{"formula": "monoclinic HfO2", "case": "vacancy–magnesium defect pair (VO–MgHf), on the O site with 3 Hf neighbours at a mean 2.08 Å, net spin 1 μB at charge +1 and 0 μB at charge 0", "xc": "r²SCAN + one-dimensional multiphonon theory with HSE06 coupling", "remark": "one charge is never the lowest (negative U); the host also self-traps holes; from an extrapolated curve; such values missed their lab check badly, and real capture can be far faster", "direct multiphonon hole capture cross-section at 300 K, charge state 0 [cm²]": 8.9e-18}
{"formula": "reaction Mo(CH2CHCH2)Cp(CO)2* → Mo(cyclo[CCHCHCHCH])(CH2CHCH2)(CO)2* + H* on Mo(111)", "xc": "optB88-vdW//rev-vdW-DF2", "remark": "this method puts whole depositions too far uphill", "ΔE_rxn (species adsorbed separately) [eV]": -0.13}
{"formula": "NbC", "sg": "Fm-3m", "case": "magnesium on the niobium site (MgNb)", "xc": "DFT (r2SCAN)", "remark": "not checked against measurements", "solution energy of Mg relative to bulk Mg and bulk Nb [eV]": 1.65}
{"formula": "alpha-quartz SiO2", "sg": "P3221", "case": "Hf on Si's site next to Zr on Si's site, charge +1, spin 1/2, about C1 symmetry, nucleus: O with 1 Hf at 2.08 Å and 1 Zr at 2.19 Å, with the most spin", "xc": "hybrid DFT (HSE06)", "isotropic ¹⁷O hyperfine constant A_iso [MHz]": -40.5, "axial component of the ¹⁷O hyperfine tensor, (A∥ − A_iso)/2 [MHz]": -129, "¹⁷O nuclear quadrupole coupling e²Qq/h [MHz]": -15.2, "EFG asymmetry parameter η": 0.24, "N↑ − N↓ in the atom's Voronoi cell [electrons]": 0.891, "spin-up minus spin-down s occupation in the atom's PAW sphere [electrons]": 0.012}
{"formula": "hydroxylated m-ZrO2(-111), 4.5 bridging OH groups per nm²", "case": "ordered monolayer of the silanetriol C12H28O3Si (O-H* + R-Si(OH)3 → O-Si(OH)2R* + H2O, R = dodecyl), 2.25 molecules per nm², 1 per cell", "xc": "rev-vdW-DF2", "remark": "this kind of calculation missed its lab check; such tilts were far too large; the silanes aren't cross-linked; protons moved, so the layer isn't quite the equation's product; includes a rearrangement of the surface", "tilt angle of the tails relative to the surface normal [degrees]": 66}
{"formula": "SrTiO3 (amorphous)", "case": "reaction Ti-O + H2 → Ti-H + H-O of one molecule with one Ti-O bond, at one 1.99 Å bond picked as typical, with the attacked Ti bonded to 5 O, and the leaving O to 2 Ti and 2 Sr at angles of 86°, 97° and 101° to the bond", "xc": "PBE0-D3(BJ) on r²SCAN+rVV10 geometries", "remark": "barely checked against measurements; a learned potential made the glass; other bonds change too; probably about 0.2 eV too low, to judge by coupled cluster on molecules; the search is unsure in glasses with a metal; reducing the cations instead may be far more favourable; includes the molecule's move from another atom, where it may react more easily", "transition-state energy above the molecule's lowest state beside the bond [eV]": 1.24}
{"formula": "Al vacancy near the interface of SiO2 on polar Al0.25Ga0.75N surfaces", "case": "5.9 Å into the Al0.25Ga0.75N from interface 1, the metal face, (0001), of Al0.25Ga0.75N against SiO2, at a site bonded to 4 N, Fermi level at the VBM of Al0.25Ga0.75N, against fcc Al", "xc": "hybrid DFT (HSE06)", "remark": "one site in one model; not converged with the cell's size; an unsure charge correction; a hybrid's energy for a metal is a doubtful reference; not checked against measurements", "formation energy (q = -2) [eV]": 12.05, "formation energy (q = -3) [eV]": 14.20}
{"formula": "OH-terminated α-Al2O3(0001) with terminal and bridging OH densities of 5.1 and 5.1 nm⁻², respectively", "case": "Hf atom (in C9H24HfN3; bonded to 3 N, and to O of the surface) of the adsorbed product of the step O-H* + Hf(NEtMe)4 → O-Hf(NEtMe)3* + HNEtMe, coverage 0.73 per nm²", "xc": "PBEsol ΔSCF on r²SCAN+rVV10 geometries", "remark": "its lab check passed, but had no case like this; its calibration, in a metal, may not carry over; the product may have lower forms; less sure for a transition metal in a compound", "Hf 4f7/2 BE (vs. E_vac of the adsorbate-free surface, one-point calibration to experiment) [eV]": 19.60}
{"formula": "Cu", "sg": "Fm-3m", "case": "Ir_Cu + H_i defect complex, 108-site supercell, 4.00 Å apart, sharing 1 host neighbour, H beside 6 Cu", "xc": "DFT (r2SCAN)", "excess relaxation volume of the pair over the two separated defects combined [Å^3]": -0.1, "maximum displacement d_max of the host atoms [Å]": 0.05, "q_Bader(Ir) [e]": -0.69, "d_min(Ir-Cu) [Å]": 2.55, "off-center displacement of Ir [Å]": 0.01, "q_Bader(H) [e]": -0.28}
{"formula": "SiH2I2 adsorbed on Si-terminated tetragonal MoSi2(112) precovered with 8.1 Cl per nm²", "case": "1.24 nm² cell", "xc": "optB88-vdW//rev-vdW-DF2", "remark": "the same calculation in rev-vdW-DF2 missed its lab check on clean surfaces; the surface itself rearranges; the layer has a lower arrangement that the search missed; may include a further rebuilding of the surface", "chemisorption or physisorption energy (negative if bound) [eV]": -0.63, "change in adsorption energy relative to the clean surface (positive = weaker binding) [eV]": 0.08}
{"formula": "beta-Si3N4", "case": "osmium on the silicon site (OsSi), charge +1, spin 1/2, about Cs symmetry, nucleus: Si with 4 N at 1.71 to 1.75 Å, 3.06 Å from the atom with the most spin, mean of 2 alike", "xc": "r²SCAN on HSE06 geometries", "remark": "the isotropic part lacks core polarization", "²⁹Si isotropic hf coupling (Axx + Ayy + Azz)/3 [MHz]": 5.23, "A_dip(²⁹Si) (A∥ = A_iso + 2A_dip) [MHz]": -0.49}
{"formula": "diamond cubic Si", "case": "manganese–gold defect pair (Mn_i–Au_Si), net spin 4 μB at charge 0 and 5 μB at charge -1", "xc": "HSE06 + one-dimensional multiphonon theory", "remark": "other routes probably dominate; such values missed their lab check badly, and real capture can be far faster", "direct multiphonon electron capture cross-section at 300 K, charge state 0 [cm²]": 2.3e-18, "direct multiphonon electron capture cross-section at 150 K, charge state 0 [cm²]": 2.7e-19, "direct multiphonon electron capture cross-section at 450 K, charge state 0 [cm²]": 7.3e-18, "electron capture coefficient Cn at 300 K by direct multiphonon capture, initial charge state 0 [cm³/s]": 4.7e-11, "local Arrhenius activation energy of the electron-capture cross-section σn at about 300 K, trap charge 0 before capture [eV]": 0.08}
{"formula": "bare ZrN(100)", "case": "ordered monolayer of the phosphonic acid C8H19O3P (R-PO(OH)2 → RPO3H* + ½ H2, R = octyl)", "xc": "r²SCAN+rVV10 on rev-vdW-DF2 geometries", "remark": "not checked against measurements; a small difference, which magnifies errors", "differential reaction energy per molecule from 3.18 to 3.82 molecules/nm² (negative = favorable) [eV]": -4.7, "differential reaction energy per molecule from 3.82 to 4.77 molecules/nm² (negative = favorable) [eV]": -4.8}
{"formula": "wurtzite AlN with Zn on 16.7% of the cation sites and Ti on 16.7% of the cation sites", "case": "(0001) film at +1% biaxial strain, one quasi-random Al32Zn8Ti8N48 cell, uniform polarization reversal through the layered hexagonal structure", "xc": "r²SCAN+rVV10", "remark": "not checked against measurements", "energy barrier to polarisation reversal, ΔEb [meV per formula unit]": 261.0, "relative energy of the reversed state (initial state = 0, dopants not redistributed) [meV per formula unit]": -2.4, "half the switched polarization along c [μC/cm²]": 123.7}
{"formula": "bare anatase-phase TiO2 (101) substrate", "case": "surface O atom (bonded to 2 Ti, and to Si of the adsorbate; 0.3 Å above the adsorbate-free surface's top heavy atom) beside reacted SiCl4 (split into Cl3Si (on O and Ti) and Cl (on Ti)), coverage 0.86 per nm²", "xc": "r²SCAN+rVV10", "remark": "other products may be lower", "shortest O-Ti bond distance [Å]": 2.08, "longest O-Ti bond distance [Å]": 2.22, "length of the O-Si bond to the adsorbed species [Å]": 1.60}
{"formula": "CHOH(ads) on Cl-precovered Rh(211) with an Cl areal density of 5.6 × 10^14 cm⁻²", "case": "1.07 nm² cell", "xc": "r²SCAN+rVV10//rev-vdW-DF2", "remark": "the same calculation in rev-vdW-DF2 missed its lab check on clean surfaces; an adsorbed state may be short-lived; the slab's lower magnetic state isn't used", "change in adsorption energy relative to the clean surface (positive = weaker binding) [eV]": 0.36}